First-principles data

Calculations on O6 Pb2 Ti1 Zr1 (I4/m) with r2SCAN yield a hole mass (harmonic mean over directions) of 0.677 m_e and a highest zone-centre vibration of the computed cell of 797.1 cm⁻¹.
With PBE, we obtain for Al1 Cu6 Ga2 In3 O12 (P-31m) (remark: doubtful) a hole mass (harmonic mean over directions) of 3.149 m_e.
With PBE, we obtain for Ba1 I2 O1 Sr1 (Ima2) (remark: doubtful) a hole mass (harmonic mean over directions) of 1.492 m_e.
Calculations on As2 Ga4 P1 Sb1 (P-42m) with PBEsol+D3(BJ) (remark: doubtful: the gap is so narrow that the bands may be inverted) yield a hole mass (harmonic mean over directions) of 0.068 m_e.
Calculations on Al1 Ga6 In1 N8 (Cm) with mBJ yield a hole mass (harmonic mean over directions) of 0.794 m_e.
With PBEsol, we obtain for Sc2InAlGaN5 (C2/m) a hole mass (harmonic mean over directions) of 0.665 m_e and an energy of mixing from Sc2InAl2N5 and Sc2InGa2N5 in the R-3m structure of 3.303 meV/atom.
Calculations on a sheet of Cu2 S2 Se2 W1 (Cmm2) (thickness of 2 layers) with optB88-vdW yield a hole mass (harmonic mean over directions) of 0.618 m_e.
With PBE, we obtain for Cs3Rb5Pb2Cl12 (R32) a hole mass (harmonic mean over directions) of 3.760 m_e and an energy of mixing from Cs4PbCl6 and Rb4PbCl6 in the R-3c structure of -1.517 meV/atom.
Calculations on a sheet of Mo1 S5 Te1 W2 (Cm) (thickness of 2 layers) with PBE+D3(BJ) yield a hole mass (harmonic mean over directions) of 1.354 m_e.
With PBEsol, we obtain for Ge2 O6 Sn1 (C2) (remark: doubtful) a hole mass (harmonic mean over directions) of 5.197 m_e.
With PBE+D3(BJ), we obtain for Mg3ZnSi4O12 (C2) (remark: doubtful) a hole mass (harmonic mean over directions) of 4.211 m_e.
Calculations on a sheet of I1 Li1 O4 (I4_1/a) (1L nanosheet) with PBEsol+D3 yield a hole mass (harmonic mean over directions) of 2.497 m_e.
Calculations on Lu1 O16 Sc1 Ta4 Y2 (C2) with PBE yield a hole mass (harmonic mean over directions) of 2.025 m_e.
With LDA, we obtain for BPS4 (I-4) (remark: doubtful) a hole mass (harmonic mean over directions) of 0.520 m_e.
With PBEsol, we obtain for Ge1 Mg1 O6 Sn1 Zn1 (R3) a hole mass (harmonic mean over directions) of 2.352 m_e and an energy of mixing from MgZnGe2O6 and MgZnSn2O6 in the R3 structure of 8.247 meV/atom.
Calculations on a sheet of CdMgCl4 (C2/m) (2 layers) with PBE+D3(BJ) (remark: doubtful) yield a hole mass (harmonic mean over directions) of 1.721 m_e.
Calculations on C1 S1 Si1 Zn1 (R3m) with PBEsol yield a hole mass (harmonic mean over directions) of 0.478 m_e, a shear modulus (Hill average) of 84.38 GPa, a Young's modulus (Hill average) of 210.1 GPa, an elastic constant C11 of 266.7 GPa and an elastic constant C12 of 66.89 GPa.
With r2SCAN+rVV10, we obtain for a sheet of SnSSe (Cm) (1 layer) a hole mass (harmonic mean over directions) of 0.398 m_e.
With LDA, we obtain for Hf3 O14 Sn1 Y4 (R-3m) a hole mass (harmonic mean over directions) of 1.094 m_e.
Calculations on Hf1 O6 Sr2 Ti1 (I4/m) with PBE (remark: doubtful) yield a hole mass (harmonic mean over directions) of 1.896 m_e.
Calculations on Al2 As3 In3 P2 (Cm) with PBEsol yield a hole mass (harmonic mean over directions) of 0.149 m_e, a shear modulus (Hill average) of 33.59 GPa, a Young's modulus (Hill average) of 86.26 GPa, a Poisson's ratio (Hill average) of 0.284 and a Vickers hardness (empirical estimate) of 5.072 GPa.
With r2SCAN+D3(BJ), we obtain for Al3 Se5 Te1 Tl3 (Cm) a hole mass (harmonic mean over directions) of 0.300 m_e.
Calculations on YGaAl2O6 (R3) with PBE yield a hole mass (harmonic mean over directions) of 2.371 m_e and an energy of mixing from GaAlO3 and YAlO3 in the R32 structure of -13.74 meV/atom.
Calculations on Co4 Sb4 Ti1 Zr3 (P-43m) with LAK yield a hole mass (harmonic mean over directions) of 1.262 m_e.